## amorphous InGaZnO4, O atom (bonded to 1 In and 3 Zn; 2.65 Å from the defect) at interstitial H (charge -1; as a hydroxyl; nearest metals Zn at 2.4 Å, Ga at 2.4 Å, Zn at 2.5 Å, In at 2.7 Å and In at 2.8 Å)
LAK on r²SCAN geometries results
remark: such values missed their lab check; a learned potential made the glass; metals trap two of the electrons, and in HSE06 such forms are almost never as stable as charge +1
quadrupole coupling C_Q of ¹⁷O: 1.91 MHz

## a 4-atom Ir cluster on α-cristobalite SiO2(101) with 2.4 OSiMe3 and 2.4 OH per nm², lowest form found, unreacted with the surface
GGA-PBEsol results
remark: the same calculation in r2SCAN+rVV10 missed its lab check; may include a change of the surface itself; an atom lies within the surface; rests on an intact structure that is metastable against reacting with the surface; the flat form isn't level
binding energy per atom against isolated adatoms (positive if bound): 2.20 eV
energy to detach one atom as an isolated adatom: 3.42 eV
energy per atom relative to the bulk metal: 3.57 eV
binding energy per atom against free atoms (positive if bound): 4.80 eV
energy to split into adsorbed clusters of 2 and 2 atoms: 5.90 eV